Gd₃C [Immm, No. 71] by GGA-PBEsol => net magnetization 5.69 μB/atom
FeC₂N₂S₂ [C2/m, No. 12], -1.5% uniaxial deformation along [100] by r²SCAN (remark: not the ground state) => net magnetization 0.57 μB/atom
CsCl-type CoSi by r²SCAN => net magnetization 0.46 μB/atom
FeCr₂SnO₆ [R3, No. 146] by GGA-PBEsol => net magnetization 0.20 μB/atom
magnesiocoulsonite (MgV₂O₄), (001)-plane biaxial strain: +3% by r²SCAN-L (remark: not the ground state) => net magnetization 0.57 μB/atom
rutile VO₂ by LDA => net magnetization 0.32 μB/atom
CoPd₇ [Fm3̄m, No. 225] by r²SCAN (remark: doubtful) => net magnetization 0.63 μB/atom
MnAgAu2S4 [I-42m] by LDA => net magnetization 0.23 μB/atom
Mg₂VO₄ [C2/m, No. 12] by PBEsol+SOC => net magnetization 0.14 μB/atom
full-Heusler ScCo₂Sn, at 20 gigapascals by vdW-DF-C09 => net magnetization 0.20 μB/atom [lab value: ScCo2Sn (Fm-3m) at ambient pressure: saturation moment per atom 0.255 μB (at 4.2 or 5 K)]
Cs2CoRhS4 [Imm2] by BEEF-vdW => net magnetization 0.15 μB/atom
TiVS2Te2 [P-6m2], on the lattice of TiMoS2Te2 by HLE17 => net magnetization 0.22 μB/atom
ZrCrAu₈ [P4/m, No. 83], lattice parameters set to ZrTiAu₈ values by r²SCAN+rVV10 => net magnetization 0.36 μB/atom
O [P4₂/mnm, No. 136], at 3 gigapascals by HSE06+D3 => net magnetization 1.00 μB/atom
RbOsF6 [R-3m] by MS-B86bl => net magnetization 0.38 μB/atom
VInF3 [Pm-3m], -3% biaxial strain in the (111) plane, other dimensions held by r²SCAN => net magnetization 0.00 μB/atom
Sr8Co3Ru [Pm-3m] by r²SCAN (remark: doubtful) => net magnetization 0.44 μB/atom
V₃Mn₂Fe [P4/mmm, No. 123] by GGA-PBEsol => net magnetization 0.06 μB/atom
MgMn₃Se₂Te₂ [P3m1, No. 156], at 8 gigapascals by LDA => net magnetization 0.68 μB/atom
Mo₂PdTe₃Se₃ [R3, No. 146] by LDA => net magnetization 0.00 μB/atom
ordered Zr₀.₅Ti₀.₅Zn₂ [F4̄3m, No. 216] by WC => net magnetization 0.33 μB/atom
Y₃Co₂Ga [P4/mmm, No. 123], (001)-plane biaxial strain: -0.75% by HLE17 (remark: doubtful) => net magnetization 0.17 μB/atom
BaRhCoSb2 [I-4m2] by HSE => net magnetization 0.39 μB/atom
L12 MnNi₃ [Pm3̄m, No. 221] by r²SCAN+SOC => net magnetization 1.38 μB/atom [lab value: saturation moment per atom 1.02 μB (atomically ordered)]
Ti₂PdAl₃ [R3̄m, No. 166] by r²SCAN => net magnetization 0.39 μB/atom
Fr2MoOCl5 [I4mm] by HLE17 => net magnetization 0.11 μB/atom
LaBiRuAlO6 [R3] by GGA-PBEsol => net magnetization 0.10 μB/atom
CsLiMnTe₂ [I4̄m2, No. 119], +1.6% (001) biaxial strain, out-of-plane dimension fixed by HSEsol (remark: not the ground state) => net magnetization 1.00 μB/atom
NbV₃Pd₈ [C2/m, No. 12], lattice parameters set to Ta₃NbPd₈ values by LDA (VWN) => net magnetization 0.00 μB/atom
TaIrCoAl [R3m, No. 160], (110)-plane biaxial strain: -3% by MS1 => net magnetization 0.00 μB/atom
MnCuGa [P6₃/mmc, No. 194], +2.4% (112̄0) biaxial strain, out-of-plane dimension fixed by HSEsol => net magnetization 1.34 μB/atom
Zr₂CrMnFe₂ [C2/m, No. 12] by GGA-PBEsol => net magnetization 0.42 μB/atom